Simulation summary

Calculations on the (110) surface of Cr23C6-type Fe23B6 (Fm-3m) with r²SCAN yield a γ_surf of 2.57 J m⁻².
With r²SCAN, we obtain for orthorhombic Bi2PtAuO7 (100) (Imma, no. 74) a γ_surf of 0.65 J m⁻².
Calculations on monoclinic TiWO4 (010) (P21/c, no. 14) with r2SCAN+rVV10 yield a γ_surf of 1.52 J m⁻².
With r2SCAN+rVV10, we obtain for tetragonal Be3P2Se2 (100) (I41/amd, no. 141) a γ_surf of 0.97 J m⁻².